DFT results

Calculations on monoclinic ordered YSi1.5Ge1.5 (#12) with DFT-HSE06 yield a heat of formation of -0.41 eV/atom. Calculations on a (001) slab of monoclinic Y2Hf2N3 (#12) (t_film = 10.9 Å) with SevenNet-0 (machine-learned potential) yield a specific surface energy of 0.93 J/m². Calculations on a (110) slab of tetragonal Hf5MoRu4 (#123) (t_film = 6.8 Å) with DFT-PBEsol yield a calculated band gap of 0.00 eV. Calculations on a neutral C vacancy in ZnC (P-3m1) (36-atom cell, C-rich) with r2SCAN+rVV10 (remark: doubtful) yield an E_f of 6.54 eV. Calculations on tetragonal ZrTa5Ir2 (#115) with BEEF-vdW yield a density of states within about 0.4 eV of the Fermi energy of 0.580 states/eV per atom and a mixing energy relative to Zr3Ir and Ta3Ir in the Pm-3n structure of 19.11 meV/atom. Calculations on orthorhombic CsAg2Br3 (#63) with SevenNet-l3i5 (machine-learned potential) yield a heat of formation of -0.94 eV/atom. With SCAN+rVV10, we obtain for a (110) slab of triclinic CsTiSeS2 (#2) (t_film = 13.7 Å) an ionization energy of 4.16 eV. With rVV10, we obtain for an isolated sheet of orthorhombic HfNAt (#59) (N = 2 layers) a calculated minimum direct band gap of 1.199 eV.